{"formula": "Te diffusion in bulk fcc Ag", "xc": "RPBE", "remark": "the same calculation in r2SCAN missed its lab check", "migration energy of the Te–vacancy pair on Ag sites [eV]": 0.57}